Crystal; Space group; Case; Functional; Remark; Energy of formation [eV per atom]
RaCrS2; P4/nmm; -; LDA; -; -1.3
Cs4CdZnSi2; C2/m; -; r2SCAN; -; -0.1
Sc4FePt; P4/mmm; -; r2SCAN; doubtful: it includes the strain energy of another functional's geometry; -0.4
Zr3Mo3Ge2Si; P-62m; -; PBEsol; -; -0.6
K2MgZrSe3S; C2/m; C2/m order with 44% unlike pairs; r2SCAN; -; -1.6
MgCrO3; Cmcm; -; PBEsol; -; -2.2
Nb2Ni2Zn3; C2/m; -; vdW-DF-cx; doubtful: it includes the strain energy of another functional's geometry; -0.2
VZnCd2; P4/mmm; -; PBEsol; -; 0.2